Simulation summary

monoclinic Rh5Sc3Pr4O18 (space group P2_1) by r2SCAN -> static dielectric constant ε0 19
hexagonal FeHf6Sb2 (space group P-62m) by r2SCAN -> density 12.28 g/cm³, energy relative to competing phases -19 meV per atom, cohesion energy 5.76 eV/atom, DOS at the Fermi level 0.72 per eV per atom
cubic AlIrLi2 (space group F-43m) by phonons alone in r2SCAN, at 300 K -> electron MFP at 300 K from r²SCAN 17.2 nm
orthorhombic BiSr (space group Cmcm) by r2SCAN -> density 6.62 g/cm³, energy relative to competing phases 159 meV per atom, cohesion energy 2.90 eV/atom, DOS at the Fermi level 0.66 per eV per atom
calcite LuBO3 by HSE06 -> static dielectric constant ε0 11
TiWO2(PO4)2 (space group Pc) by r2SCAN+rVV10 -> V/N 13 Å³ per atom
tetragonal CdLiSb2 (space group P4/mmm) by r2SCAN -> formation energy from the elements -0.1 eV/atom
cuprostibite (Cu2Sb) by r2SCAN -> photon-energy span of the hyperbolic band 0.00 eV, CIELAB chroma C*ab 9, CIELAB L* 76, colour coordinate a* -6, CIE b* -7, minimum ħω_p over polarizations 5.71 eV